Zr2MnCoSe2 (space group R3m) by MACE-MPA-0 (machine-learned potential) (remark: without LO-TO splitting) => highest optical phonon frequency at Γ 250 1/cm